According to PBEsol, the tetragonal CaCo2As2 (100) surface (space group P4/nmm, tetragonal) (4.0 Å thick) has a mean nearest-neighbor separation of 2.387 Å, a separation of the film's two opposite outermost atomic planes of 2.977 Å and a minimum nearest-neighbour distance of 2.261 Å.